SiO₂ (amorphous, surface OH: 4.1 nm⁻²), band of the symmetric C-H stretch of CH2 bonded to two C (one mode per cell) at the reacting site before the step O-H* + O-Ru(EtCp)* → (O)2Ru* + EtCpH (earlier: Ru(EtCp)(dmpd) binds at O-H and loses dmpd as Hdmpd; dmpd = 2,4-dimethylpentadienyl), supercell cross-section 1.5 nm²; PBEsol (remark: not checked against measurements; one small patch, and a learned potential made the glass); surface-normal component of the infrared intensity per cell 6.4 km/mol